First-principles data

LaAlO3 (P3m1, No. 156) | HSE06 hybrid DFT | calculated band gap 3.63 eV; vs experiment: LaAlO3 (perovskite, R-3c): band gap 5.6 eV
CsInS3 (P2_1/c, No. 14) | PET-OMat-S+D3(BJ) (machine-learned potential) (remark: without LO-TO splitting) | highest zone-center phonon frequency 460 cm-1
ZnO (F-43m), +2% biaxial strain in the (111) plane | DFT (PBE) | lowest optical phonon at the zone centre (negative if imaginary) 340.6 cm⁻¹
demicheleite-(Cl) (BiSCl) (Pnma), +1% biaxial strain in the (001) plane | r²SCAN+D3(BJ) | longest distance from Cl to its first shell of neighbours 2.904 Å | strain normal to the (001) plane -1.520 %
SnAl2HfO6 (P4/mmm, No. 123) | MACE-MPA-0 (machine-learned potential) | bulk modulus 192 GPa
Au2Ge (Fd-3m, No. 227) | PET-OMat-S (machine-learned potential) | volume 20.1 Å³/atom
GeSi7 (P-43m, No. 215) | Tersoff (force field) (remark: without LO-TO splitting) | highest zone-center phonon frequency 527 cm-1
W3S5Te, sheet, +0.75% biaxial strain in its plane | PET-OMat-S (machine-learned potential) | energy relative to the unstrained cell 1.535 meV/atom | mean in-plane stress, positive in tension 1.079 N/m